Calculated properties

Q: What does LDA+U give for CoCuC8N12 in Cmmm (remark: not the ground state; doubtful)?
A: The net magnetization is 0.18 μB per atom.

Task: estimate the DFT-PBEsol result for V2SnO6 in Cm.
Answer: net magnetization 0.22 μB per atom

Q: What does DFT-PBEsol give for the (100) surface of Ba2CoB2O6 in C2/m (12.5 Å film) (remark: not the ground state)?
A: The net magnetization is 0.27 μB per atom.

Q: What does DFT (LDA) give for CrGa₂S₄ in P-3m1?
A: The net magnetization is 0.29 μB per atom.

Task: estimate the DFT-r2SCAN result for a (0001)-oriented film of NiCu₂Al₂ (about 10 Å thick (on the ordered crystal's own axes), with Mn for the outermost Al).
Answer: net magnetization 1.77 μB per atom

Task: estimate the HISS result for Fe₃N₂ (100) in Pnma (11.4 Å film).
Answer: net magnetization 1.53 μB per atom

Q: What does DFT-r2SCAN give for K₂CuO₂ in I4/mmm?
A: The net magnetization is 0.20 μB per atom.

Q: What does DFT-PBEsol give for Sr₃MnSnO₇ in I4mm (remark: not the ground state)?
A: The net magnetization is 0.25 μB per atom.

Task: estimate the DFT-HSE06 result for Nb₂MnFe₂Al in Cmcm.
Answer: net magnetization 1.25 μB per atom

Q: What does DFT-HSE06 give for ScFe₄P₂ (001) in P4₂/mnm (7.0 Å film)?
A: The net magnetization is 1.57 μB per atom.

Task: estimate the DFT-HSE06 result for CoPd (0001) in R-3m (8.4 Å film) (remark: doubtful: the cells may be in different spin or electronic states, so their differences needn't come from the stated change).
Answer: net magnetization 1.19 μB per atom

Q: What does DFT-PBEsol give for a (101)-oriented film of CaLa₂O₂ (about 12 Å thick (on the ordered crystal's own axes), with Pr for the outermost La) (remark: doubtful)?
A: The net magnetization is 0.35 μB per atom.

Q: What does DFT-r2SCAN give for MnGa3 in P42/mnm?
A: The net magnetization is 0.25 μB per atom.

Task: estimate the optPBE-vdW result for Co4PdPt4Ni4 in I4/m.
Answer: net magnetization 0.89 μB per atom

Q: What does DFT-PBEsol give for MgY₂CoO₆ (11-20) in R-3 (5.4 Å film)?
A: The net magnetization is 0.30 μB per atom.

Q: What does DFT-PBEsol give for a (100) film of Ru4Ir4Co (about 8 Å thick (on the ordered crystal's own axes), with Pt for the outermost Ir)?
A: The net magnetization is 0.15 μB per atom.